First-principles data

We ran r2SCAN+rVV10 on HfCrSi(010) (Pnma) (5.1 Å thin film) (remark: doubtful: it includes the strain energy of another functional's geometry) and found that its surface energy per unit area is 2.55 J m-2.